{"formula": "one Fe atom on free-standing monolayer 1H-MoTe2 with one Mo vacancy", "case": "where it lands, in a periodic sheet of 62 atoms", "xc": "r2SCAN+rVV10", "highest occupied molecular orbital (HOMO) energy with respect to the vacuum on the atom's side of the sheet [eV]": -4.75, "ε_LUMO relative to E_vac on the atom's side [eV]": -4.35}
{"formula": "amorphous indium zinc oxide with an atomic In:Zn ratio of 2:1", "case": "In atom (bonded to 6 O; 3.62 Å from the defect) at an O vacancy holding one H (charge +1; as H on metal; the missing O was bonded to 4 In; nearest metals In at 2.1 Å, In at 2.2 Å, In at 2.6 Å, In at 3.0 Å and In at 3.5 Å)", "xc": "LAK on r2SCAN geometries", "remark": "such values missed their lab check, which had only other elements; a learned potential made the glass; the sign means little, as η is near 1", "¹¹⁵In quadrupolar coupling constant C_Q [MHz]": -55}
{"formula": "wurtzite-type AlN containing Si at 18.8% of cation sites and charge-balancing cation vacancies at 6.25% of cation sites", "case": "0 GPa, one Al36Si9N48 quasirandom supercell, lowest of the unconstrained ferroelectric switching paths found, 48 formula units", "xc": "GGA-PBEsol", "remark": "not checked against measurements", "barrier height for polarization switching [meV per formula unit]": 74.8}
{"formula": "non-crystalline In–Ga–Zn oxide with [In]:[Ga]:[Zn] = 2:2:1", "case": "O atom (neighbours Ga at 1.89 Å (which has 5 O), Zn at 2.01 Å (5 O), In at 2.07 Å (6 O), In at 2.15 Å (6 O)), quenched, defect-free, sample ID 5", "xc": "r2SCAN ΔSCF", "remark": "not checked against measurements; a learned potential made the glass", "EB(O 1s) − ⟨EB(O 1s, defect-free film)⟩ [eV]": 0.37}